Calculated properties

## Ni4CoAu2In3 (Pm)
GGA-PBEsol results
calculated band-gap energy: 0.00 eV

## Hf3Pt4Si4 (C2/m)
mBEEF results
DOS within ~0.4 eV of EF: 0.274 states/eV per atom

## Sc4RuZn (P4/mmm)
SevenNet-0 (machine-learned potential) results
remark: doubtful: it relaxed to a cell whose proportions differ from the given one's by over 8%
V/N: 19.8 Å^3/atom

## Hf3Zr2C2N3 (I4mm)
GGA-PBEsol results
lowest Γ-point phonon frequency excluding acoustic modes (imaginary reported as negative): 93.51 cm-1

## Zr3Ta3Al2C4 (P3m1), neutral Al_Ta defect (site 2 of 3), 36-atom supercell, referenced to the pure elements
OFR2 results
remark: doubtful: it includes the strain energy of another functional's geometry
E_form: 2.08 eV

## AgSn2Sb (R-3m)
r2SCAN+SOC results
DOS within ~0.2 eV of EF: 0.403 states/eV per atom
Fermi-surface average of vF: 9.714 10⁵ m/s

## dicobalt arsenide (P-62m), Si_As defect (site 1 of 2), substituted fraction x = 1/9
GGA-PBEsol results
lattice parameter a: 5.890 Å
c-axis length: 3.461 Å
average of the 9 shortest interatomic distances from the doping site: 2.288 Å
per-atom volume change ΔV/V0: -0.731 %

## Ti3NbAl2N2 (P3m1)
N12 results
DOS within ~0.4 eV of EF: 0.459 states/eV per atom

## C14 Laves phase Na2Ba, W_Na defect (site 1 of 2), substituted fraction x = 1/24
r2SCAN+SOC results
DOS within ~0.4 eV of EF: 0.900 states/eV per atom

## GaAlAsSb (P3m1), Se substituting for Sb (next to 4 Ga), 1 in 9
MS1 results
calculated energy separation between the highest filled and lowest empty states: 0.000 eV

## TiVN (P4/nmm), (1 0 0) slab, 4.5 Å thin film
GGA-PBEsol results
calculated band-gap energy: 0.00 eV

## TiMo2TaS8 (P-6m2)
r2SCAN+rVV10 results
DOS within ~0.4 eV of EF: 0.290 states/eV per atom